[r²SCAN+rVV10] Cs₅AuBi₂ in No. 166: calculated direct band gap with SOC = 1.06 eV
[r²SCAN+rVV10] Sr₃AlSb₃ in No. 64: calculated direct band gap with SOC = 0.62 eV [expt.: band gap 0.7 eV]
[r²SCAN+rVV10] Sr₂SnBiP in No. 11: calculated direct band gap with SOC = 0.67 eV
[r2SCAN meta-GGA] RaU₂O₇ in No. 141: calculated direct band gap with SOC = 1.99 eV